DFT results

compound; space group; case; experiment; functional; WF [eV]
Hf3Rh4; R-3, rhombohedral; (07-72) surface; -; DFT-r2SCAN; 3.8
Pd9ZnSb2; P4/mmm, tetragonal; (111) surface; -; DFT-PBEsol; 4.6
Ta5Si3N; P6_3/mcm, hexagonal; (11-22) surface; -; DFT-PBEsol; 4.3
Zr2AlSi2; P4/mbm, tetragonal; (201) surface; -; DFT-r2SCAN; 4.2
WCr2; I4/mmm, tetragonal; (105) surface; -; DFT-r2SCAN; 4.3
Ir2Si; Pnma; (012) surface; -; DFT-PBEsol; 5.1
Zr13Zn2; P-1, triclinic; (212) surface; -; DFT-r2SCAN; 3.8
Ti3Mo3B4; Amm2, orthorhombic; (010) surface; -; DFT-r2SCAN; 3.8
TaPt3; P63/mmc; (10-13) surface; -; DFT-r2SCAN; 4.7
BaPdSi; P2_13, cubic; (201) surface; -; DFT-r2SCAN; 3.0
La4Ni2Ru; I-42d, tetragonal; (001) surface, ISPIN = 1; -; DFT-r2SCAN; 2.5
Nb2Se2S; P2_1/m, monoclinic; (10-1) surface; -; r2SCAN+rVV10; 4.8
BaAuGa; P213; (110) surface; -; r2SCAN+rVV10; 2.4
MgRu2Sb; Fm-3m, cubic; (110) surface; -; DFT-PBEsol; 4.4
Sc2Ir5SiB2; P4/mbm, tetragonal; (311) surface; -; DFT-r2SCAN; 4.5
ZrSi2; Cmcm; (021) surface; ZrSi2 (Cmcm): work function 3.95 eV; DFT-r2SCAN; 4.8